formula  system  method  remark  decadic logarithm of the uptake rate ratio r(Mo(110))/r(HfO$_{2}$) at 250 °C  decadic logarithm of the uptake rate ratio r(Mo(110))/r(HfO$_{2}$) at 400 °C  decadic logarithm of the uptake rate ratio r(Mo(110))/r(HfO$_{2}$) at 550 °C
bare Mo(110) versus amorphous HfO2 with 6.7 OH per nm²  initial uptake of MoO2Cl2 after the inhibitor 3-hexyne (100 Pa; a full layer wherever it stays), precursor at 10 Pa  transition-state theory on r²SCAN+rVV10 (no better than guessing on published processes)  this method missed its lab check on sticking probabilities; first steps on ideal surfaces, not a film's selectivity; one patch of a glass that a learned potential made; this approach missed its lab check on selectivity; uptake on Mo(110) is rough  -3.2  -3.5  -3.7